Calculated properties

When triclinic MgBeSn2P2As2 (P1, #1) is calculated with HSE06, the longest center-to-vertex distance in the Be coordination polyhedron is 2.307 Å.

We ran HSE06 on orthorhombic BeHg3S2Se2 (Fmm2, #42) (+1% biaxial strain in the (001) plane) and found that its longest center-to-vertex distance in the Be coordination polyhedron is 2.283 Å and its strain perpendicular to the (001) plane is -1.301 %.

When orthorhombic beryllium zinc sulfide (BeZn2S3) (Imm2, #44) (at 3 GPa) is calculated with r2SCAN, the longest center-to-vertex distance in the Be coordination polyhedron is 2.142 Å and the volume change is -3.279 %.

When monoclinic beryllium zinc selenide (Be2ZnSe3) (Cc, #9) (+2.4% biaxial strain in the (001) plane) is calculated with r2SCAN, the longest center-to-vertex distance in the Be coordination polyhedron is 2.314 Å and the strain perpendicular to the (001) plane is -1.079 %.